cleavage of adsorbed C₂H₄ into 2 surface-bound CH₂ fragments on the silicon-terminated (011) surface of IrSi (unit cell with b < a < c) by r2SCAN+rVV10//rev-vdW-DF2 (remark: the same calculation in rev-vdW-DF2 missed its lab check) → ETS − EIS, with the adsorbed reactant as initial state 1.63 eV, Ea,app (from the gas-phase reactant) 0.19 eV
gaseous TiF4(PMe3), name: tetrafluoro(trimethylphosphine)titanium by ωB97M-V//ωB97X-D3(BJ) (remark: not checked against measurements) → vertical ionisation energy (VIE) 9.73 eV, IE_ad (cation made up of loosely associated fragments) 7.94 eV, EA (vertical) 0.41 eV, adiabatic electron affinity 1.33 eV, negative-ion vertical detachment energy 2.13 eV
gas-phase reaction TiCl4(OH2) → TiCl4 + H2O by a collision-limit estimate on r2SCAN-D4//PBE0-D3(BJ) (remark: not checked against measurements) → upper-limit estimate of log10(k∞ / s⁻¹) at T = 200 °C 12.8
4H-SiC in P63mc, interstitial Ta, net spin 1 μB at charge +4 and 0 μB at charge +3 by DD-r2SCAN + one-dimensional multiphonon theory with HSE06 coupling (remark: the same atoms are lower as another defect; an unsure charge correction; the repulsion is overstated; depends on where the coupling is taken; such values missed their lab check badly, and real capture can be far faster) → hole capture cross-section σp at 300 K via direct multiphonon emission, defect charge q = +3 before capture 9.2e-22 cm²
bare W(110), reaction SiH3(NiPr2) → SiH2(NiPr2)* + H* (SiH3(NiPr2) = (diisopropylamino)silane) at a full inhibitor layer of butanethiol (bound by BuSH → C4H9* + S* + ½ H2; 2.7 per nm²), 1.48 nm² cell by rev-vdW-DF2//r2SCAN+rVV10 (remark: not checked against measurements; the inhibitors move aside, over an unknown barrier) → energy change of reaction from isolated reactants to adsorbed products -2.04 eV
elementary step NH* + O* → OH* + N* on NiAl(110) with mixed Al/Ni termination by r2SCAN+rVV10//rev-vdW-DF2 (remark: the same calculation in rev-vdW-DF2 missed its lab check) → energy barrier measured from the isolated adsorbed reactants 1.82 eV
Si0.5Ge0.5(100)-(2×1), with one H on each dimer atom, etch step (*GeH)(*Si)2SiH + HCl(g) → (*GeH)(*Si)SiHCl + *SiH (HCl breaking the Si-Si back bond), at the Si that starts bonded to H at 1.49, Si at 2.35, Si at 2.36 and Ge at 2.46 Å, whose 2.36 Å bond breaks, 1.22 nm² cell by transition-state theory on RPBE//r2SCAN+rVV10 (remark: r2SCAN+rVV10 missed its lab check on barriers; a lower path may exist; one random arrangement of the alloy) → log10 of the elementary-step rate per free surface site in s⁻¹ from the gas at p = 1 Torr and T = 25 °C -26.4, log10 of the elementary-step rate per free surface site in s⁻¹ from the gas at p = 1 Torr and T = 250 °C -13.6, log10 of the elementary-step rate per free surface site in s⁻¹ from the gas at p = 1 Torr and T = 600 °C -6.7
elementary step cyclo[CH(CH₂CH₃)CH₂CH₂CH₂CH₂]* → cyclo[C(CH₂CH₃)CH₂CH₂CH₂CH₂]* + H* on the Ir(211) surface by harmonic transition-state theory on RPBE//rev-vdW-DF2 → log10 kb (s⁻¹ per site, unit coverages) at 300 °C 4.6, log10 γ at 300 °C, γ = reaction probability per gas-surface collision -12.1